Computed values

1L AgAlP₂S₆ (CuInP₂S₆ prototype), nonpolar reference, fully relaxed
functional: DFT (LDA)
remark: not checked against measurements; it has no polar well
energy measured from the polar state: 0.0 meV per 10-atom cell

1L AgGaP₂S₆ (CuInP₂S₆ prototype), nonpolar reference, fully relaxed
functional: DFT (r2SCAN)
remark: not checked against measurements; it has no polar well
energy measured from the polar state: -0.02 meV per 10-atom cell